Computed values

With HSE06 on r²SCAN+rVV10 geometries, we obtain for an isolated slab with 4 metal-atom layers built from bulk ferroelectric Pca21 HfO$_2$ in the (001) orientation (polar axis c, with 1 × (F⁻ added on the positive face and O replaced by F on the negative face) per 26 Å² cell) (remark: not checked against measurements; rough, as the bare film leaves this phase) an energy change relative to the clean slab per surface charge pair added, with HF uptake and H$_2$O release (negative if favourable) of -1.226 eV.